crystal  functional  ΔE relative to C2/c [meV atom⁻¹]
fluorite-type silica  BKS (force field)  759.2
paraelectric lithium niobate  r²SCAN  -23.88